DFT results

According to DFT (PBEsol), fluorine on the (111) surface of silicon (remark: counted from the hydrogen-terminated face) has an added surface stress of -0.386 N/m.
At the DFT (PBEsol) level, −0.5% strained 3C-SiC(111) with a mixed 2:1 F/OH termination on its Si face (remark: counted from the hydrogen-terminated face) shows an added surface stress of -0.0458 N/m.
According to DFT (PBEsol), ⅓ Br + ⅓ Cl + ⅓ NC on Si(111) at +2% strain (remark: counted from the hydrogen-terminated face) has an added surface stress of -0.178 N/m.
According to our DFT code (LDA), ⅔ F + ⅓ OH on diamond (111) (remark: counted from the hydrogen-terminated face) has an added surface stress of -3.86 N/m.
According to DFT (PBEsol), (2/3 CH3 + 1/3 SiH3)/Si(111) (ε = −3%) (remark: counted from the hydrogen-terminated face) has an added surface stress of -0.691 N/m.
At the DFT code (LDA) level, OH/Ge(111) under +1% strain (remark: counted from the hydrogen-terminated face) shows an added surface stress of -0.222 N/m.
At the VASP (PBE) level, ⅔ CN + ⅓ P on the C face of 3C-SiC(111) at −3% strain (remark: counted from the hydrogen-terminated face) shows an added surface stress of -5.38 N/m.
According to DFT (PBEsol), −2% strained 3C-SiC(111) with a mixed 2:1 H/CCH termination on its Si face (remark: counted from the hydrogen-terminated face) has an added surface stress of -0.243 N/m.
According to VASP (PBE), P on strained Ge(111) (ε = +0.5%) (remark: counted from the hydrogen-terminated face) has an added surface stress of 4.35 N/m.